{"formula": "6-atom silver nucleus on the clean TiN(100) surface", "case": "lowest flat-lying form", "xc": "r2SCAN+rVV10", "shortest Ag-Ag internuclear distance in the cluster [Å]": 2.71, "min. distance to a surface nitrogen atom [Å]": 2.66, "cluster net charge from Bader analysis [e]": -0.83, "total Hirshfeld spin moment of the cluster [μ_B]": 0.0, "adhesion energy relative to the free cluster frozen in its supported geometry (positive = bound) [eV]": 5.16}